Simulation summary

When Al1 C2 Ti1 (space group P-6m2) is calculated with PET-OMat-S (machine-learned potential), the shear modulus (Hill average) is 75.20 GPa, the Young's modulus (Hill average) is 197.0 GPa, the Poisson's ratio (Hill average) is 0.310, the longitudinal speed of sound in a polycrystal is 8.861 km/s, the transverse speed of sound in a polycrystal is 4.649 km/s and the elastic Debye temperature is 680.0 K.
We ran DFT-r2SCAN on Nb3Al5As (space group C2) and found that its mean distance from the Al site to its 10 nearest neighbours is 2.819 Å.
When Ga3 Ir2 Pd1 (space group P4/mmm) is calculated with PET-OMat-S (machine-learned potential), the volume is 14.6 Å³/atom.
We ran GAM on Al2 In1 N4 Sc1 (space group R3m) (+1.5% biaxial strain parallel to (0001)) and found that its energy relative to the unstrained cell is 6.057 meV/atom and its mean in-plane stress, positive in tension is 6.572 GPa.
When SrCaBi4O8 (space group Cm) (-1.2% biaxial strain in the (100) plane) is calculated with r²SCAN+D3(BJ), the lattice constant a is 19.26 Å, the lattice constant b is 4.233 Å, the lattice constant c is 5.889 Å, the density is 7.568 g/cm³, the mean distance to the nearest neighbour is 2.118 Å and the shortest distance from O to its first shell of neighbours is 2.008 Å.
We ran DFT-PBEsol on Mn1 O1 (space group P63mc) (in the CdO lattice) and found that its net magnetic moment is 2.50 μB/atom.
We ran PET-MAD-S 1.6 (machine-learned potential) on Pb3 Te5 Zn2 (space group I-4m2) and found that its lowest optical phonon at the zone centre (negative if imaginary) is -29.40 cm⁻¹.
We ran DFT (LDA) on Ga1 In1 Mg5 (space group P4/mmm) (remark: doubtful: it includes the strain energy of another functional's geometry) and found that its formation energy is -0.07 eV/atom.
When Mn2 Sb2 Sr1 (space group P-3m1) (-2% biaxial strain parallel to (0001)) is calculated with DFT-r2SCAN (remark: not the ground state; doubtful: it relaxed to a cell whose proportions differ from the given one's by over 8%), the net magnetic moment is 1.97 μB/atom.
We ran DFT-PBEsol on Ag1 Cu1 Sb2 (space group Amm2) and found that its phonon-limited resistivity at 300 K is 14.1 μΩ cm.
When As1 Cd2 Ge2 P3 (space group C2) (+2% uniaxial strain parallel to [100]) is calculated with DFT-HSE06, the lowest optical phonon at the zone centre (negative if imaginary) is 62.56 cm⁻¹.
We ran DFT-r2SCAN on chalcopyrite CdSnAs2 (space group I-42d) and found that its volume is 28.4 Å³/atom.
When Ir1 Mn1 Te4 (space group P2/m) is calculated with vdW-DF-cx, the density of states within about 0.2 eV of the Fermi level is 0.459 states/eV per atom, the spin polarisation near the Fermi level is 0.02 % and the largest spin moment on one atom is 3.425 μB.
We ran optB86b-vdW on Cs1 Cu1 I2 (space group P4/nmm) and found that its calculated smallest direct gap is 0.968 eV.
When CsCl-type VRu is calculated with DFT (LDA), the density of states within about 0.4 eV of the Fermi level is 1.584 states/eV per atom.
We ran PET-OMat-S (machine-learned potential) on Nb1 Pd2 (space group Immm) (-2% biaxial strain parallel to (100)) and found that its energy relative to the unstrained cell is 11.24 meV/atom and its mean in-plane stress, positive in tension is -5.592 GPa.